First-principles data

According to PBE0@PBE, ordered WS0.25Se1.75 (P3m1, #156) (+0.8% biaxial strain in the (0001) plane) has a computed band gap of 1.9 eV.
According to MACE-MPA-0 (machine-learned potential), ZrTi7Si8 (Pmmm) has a volume of 15 Å³ per atom.